DFT results

| formula | symmetry | method | result |
|---|---|---|---|
| Mg2Sn3O8 | P63mc | r2SCAN+U | crystal density 5.61 g/cm3; energy relative to competing phases 67 meV atom⁻¹ |
| orthorhombic In4SeS3 | #31 | r2SCAN+rVV10 | crystal density 4.36 g/cm3; energy relative to competing phases 143 meV atom⁻¹; cohesive energy (E_coh) 3.36 eV/atom |